Simulation summary

WSSe in P-3m1, 2D sheet, layer count 2 / PBE+D3(BJ) / nearest-neighbor distance averaged over all atoms: 2.454 Å / thickness between the outermost atoms: 9.510 Å / average spacing between adjacent layers: 6.246 Å
ditantalum silicide in I4/mcm, (101) surface, thickness t = 7.7 Å / LDA / nearest-neighbor distance averaged over all atoms: 2.547 Å / distance between the top and bottom atomic planes of the slab: 6.181 Å / minimum interatomic distance: 2.470 Å
VTaC2, (11-20) film, about 9 Å thick ({110} on the underlying cubic axes), with W for the outermost V / PBE / nearest-neighbor distance averaged over all atoms: 2.108 Å / thickness between the outermost atoms: 7.905 Å / nearest-neighbor distance between a substituted site and the rest of the film: 2.016 Å
SnGeSSe in P21/m, sheet, 1 layer / rev-vdW-DF2 / nearest-neighbor distance averaged over all atoms: 2.549 Å / thickness between the outermost atoms: 8.183 Å / lattice constant a: 3.985 Å / lattice constant b: 4.304 Å